With G0W0 from HSE06 with spin-orbit coupling, we obtain for In2Te3 (P-3m1) (start: HSE06) a margin of the class by G0W0 of 0.71 eV and an inversion energy by G0W0 (negative if inverted) of 0.71 eV.

Calculations on Bi$_{2}$Se$_{4}$Sn (R$\bar{3}$m, #166) (start: HSE06) with G0W0 from HSE06 with spin-orbit coupling yield a margin of the class by G0W0 of 0.06 eV and an inversion energy by G0W0 (negative if inverted) of 0.06 eV.

With G0W0's levels and their symmetry (from r²SCAN, with HSE06's spin-orbit coupling), we obtain for HfSe$_{5}$ (Cmcm, #63) (start: r²SCAN) a margin of the class by G0W0 of 0.13 eV.

With G0W0 from HSE06 with spin-orbit coupling, we obtain for Ga$_{3}$P$_{2}$Se (P$\bar{3}$m1, #164) (start: HSE06) a margin of the class by G0W0 of 0.96 eV and an inversion energy by G0W0 (negative if inverted) of 0.96 eV.

Calculations on BiSe$_{2}$Tl (R$\bar{3}$m, #166) (start: HSE06) with G0W0 from HSE06 with spin-orbit coupling yield a margin of the class by G0W0 of 0.06 eV and an inversion energy by G0W0 (negative if inverted) of 0.06 eV.